DFT results

MgVCo₄Ga₂ [P4/mmm] by PBEsol -> magnetization M 0.11 μ_B/atom
BaIrGeO6 [P312], +2% biaxial strain in the (0001) plane by N12 -> magnetization M 0.29 μ_B/atom